## titanium tungsten nitride (TiWN) [Imma]
DFT (LDA) results
density of states within about 0.2 eV of the Fermi energy: 0.493 states/eV per atom

## Ru2TiCN2 [I4/mmm]
LAK results
density of states within about 0.2 eV of the Fermi energy: 0.972 states/eV per atom

## Y2SiSe [R-3m]
DFT-PBEsol results
density of states within about 0.2 eV of the Fermi energy: 0.264 states/eV per atom
avg. Fermi velocity v_F: 4.623 10⁵ m/s
polycrystalline shear modulus in the Voigt-Reuss-Hill approximation: 42.02 GPa
VRH Young's modulus: 105.8 GPa
single-crystal elastic constant C11: 119.6 GPa
single-crystal elastic constant C12: 44.27 GPa

## Hf4BN3 [Pm-3m]
DFT (LDA) results
density of states within about 0.2 eV of the Fermi energy: 0.276 states/eV per atom

## OsOBr2 [Immm], with the lattice vectors of OsOCl2
DFT (LDA) results
density of states within about 0.2 eV of the Fermi energy: 0.238 states/eV per atom
avg. Fermi velocity v_F: 7.571 10⁵ m/s

## ScPd2ZnGa2 [P-3m1]
N12 results
density of states within about 0.2 eV of the Fermi energy: 0.536 states/eV per atom

## zirconium niobium telluride (Zr2NbTe2) [I4/mmm]
HSE06+D3(BJ) results
density of states within about 0.2 eV of the Fermi energy: 0.399 states/eV per atom

## ordered NbHfGe0.5Si0.5 [P4mm], with the lattice vectors of Nb2Ti2GeSi
r2SCAN+SOC results
density of states within about 0.2 eV of the Fermi energy: 0.540 states/eV per atom